First-principles data

We ran r2SCAN on MgSc4N4 (I4/m) and found that its compression modulus is 155 GPa.
When B<sub>3</sub>Ba<sub>4</sub>LiN<sub>6</sub> (Im-3m) is calculated with r²SCAN+rVV10, the compression modulus is 71 GPa.
When Li4IrPtGa2 (R3m) is calculated with r2SCAN, the compression modulus is 98 GPa.
When Al<sub>7</sub>NO<sub>9</sub> (C2/m) is calculated with r2SCAN, the compression modulus is 204 GPa.
When BaCa<sub>3</sub>O<sub>13</sub>SrV<sub>3</sub> (P-3) is calculated with r²SCAN+U, the compression modulus is 79 GPa.
When N<sub>6</sub>RbSc<sub>3</sub>Zr<sub>2</sub> (P-3m1) is calculated with r2SCAN, the compression modulus is 165 GPa.
We ran r2SCAN on MgSi2O5 (Pbcn) and found that its compression modulus is 97 GPa.
We ran r2SCAN on BaO<sub>4</sub>SrTi (Pnma) and found that its compression modulus is 122 GPa.
When Ti2Au2C (R-3m) is calculated with r2SCAN, the compression modulus is 155 GPa.
We ran r2SCAN on AsPd<sub>6</sub>Si (Pmc2<sub>1</sub>) and found that its compression modulus is 161 GPa.
We ran r2SCAN on TbFeAl2 (Cmcm) and found that its compression modulus is 86 GPa.
We ran r2SCAN on Nb<sub>2</sub>Si (I4/mcm) and found that its compression modulus is 200 GPa.
When Mg<sub>4</sub>Pd<sub>5</sub>Ti (Cmmm) is calculated with r2SCAN, the compression modulus is 111 GPa.
When GeSe<sub>2</sub> (Fdd2) is calculated with r²SCAN+rVV10, the compression modulus is 21 GPa.
When AlBeCoO<sub>4</sub> (P4<sub>1</sub>22) is calculated with r2SCAN, the compression modulus is 237 GPa.
When Mn2FeOs2Ir (P4/mmm) is calculated with r2SCAN, the compression modulus is 244 GPa.
We ran r²SCAN+rVV10 on CsRh<sub>40</sub>Te<sub>8</sub> (P4/mmm) and found that its compression modulus is 45 GPa.
We ran r2SCAN on BaF<sub>6</sub>Sn (R-3) and found that its compression modulus is 43 GPa.
We ran r²SCAN+U on BaFe<sub>8</sub>O<sub>24</sub>Sr<sub>11</sub> (Cm) and found that its compression modulus is 120 GPa.
We ran r²SCAN+rVV10 on Hg<sub>11</sub>RuS<sub>8</sub>Te<sub>4</sub> (P1) and found that its compression modulus is 51 GPa.
We ran r²SCAN+rVV10 on IIn<sub>15</sub>MnSe<sub>16</sub>Te<sub>7</sub> (Cm) and found that its compression modulus is 18 GPa.
We ran r²SCAN+U on Ca2Cu6Pt7AuO24 (P-1) and found that its compression modulus is 211 GPa.
We ran r²SCAN+rVV10 on W3Te2S4 (C2/c) and found that its compression modulus is 48 GPa.
When IrPd7Bi2Sb6 (P-3m1) is calculated with r2SCAN, the compression modulus is 116 GPa.
We ran r2SCAN on O<sub>23</sub>Ti<sub>12</sub> (C2/m) and found that its compression modulus is 185 GPa.
We ran r²SCAN+rVV10 on CdLi<sub>2</sub>S<sub>4</sub>Sn (C2) and found that its compression modulus is 26 GPa.
When Cd<sub>2</sub>Cr<sub>3</sub>IrSe<sub>8</sub> (P4<sub>3</sub>32) is calculated with r2SCAN, the compression modulus is 78 GPa.
We ran r2SCAN on B<sub>16</sub>KNa<sub>3</sub>P<sub>20</sub> (P-4m2) and found that its compression modulus is 88 GPa.
When KO<sub>6</sub>Y<sub>6</sub> (I4/mmm) is calculated with r²SCAN+rVV10, the compression modulus is 42 GPa.
We ran r2SCAN on NiAs-type TiSb (P63/mmc) and found that its compression modulus is 94 GPa.
When Ca3Pd15Bi2 (P63/mmc) is calculated with r2SCAN, the compression modulus is 120 GPa.
When C<sub>2</sub>VZr (P6<sub>3</sub>/mmc) is calculated with r2SCAN, the compression modulus is 250 GPa.